{"formula": "MgZnTe2", "sg": "Pna21", "case": "(100) surface, 11.4 Å film", "xc": "GGA-PBEsol", "ionization potential [eV]": 5.55}
{"formula": "AgBO2", "sg": "I-42d, no. 122", "case": "(110) facet, film 14.8 angstroms in thickness", "xc": "r2SCAN meta-GGA", "ionization potential [eV]": 5.88}
{"formula": "CsVMo2O8", "sg": "P-3m1, no. 164", "case": "(10-10) facet, film 14.7 angstroms in thickness", "xc": "GGA-PBEsol", "ionization potential [eV]": 4.16}
{"formula": "Mo3S2Se3Te", "sg": "Cm, no. 8", "case": "nanosheet, 1-layer", "xc": "HSE06+D3(BJ)", "remark": "doubtful", "ionization potential [eV]": 5.40}
{"formula": "PuCl3", "case": "sheet", "xc": "r2SCAN meta-GGA", "ionization potential [eV]": 5.95}
{"formula": "Sn4PtS10", "sg": "C2/m", "case": "sheet, 2 layers", "xc": "N12", "ionization potential [eV]": 6.35}
{"formula": "LuBiO4", "sg": "P2/c, no. 13", "case": "(010) facet, film 10.8 angstroms in thickness", "xc": "r2SCAN+SOC", "remark": "doubtful: the cells may differ in a second way, such as a distortion that only some of them made, so their differences needn't come from the stated change", "ionization potential [eV]": 7.35}
{"formula": "BeCd3S4", "sg": "I-42m", "case": "(100) surface, 14.0 Å film", "xc": "HSE06 hybrid DFT", "ionization potential [eV]": 6.74}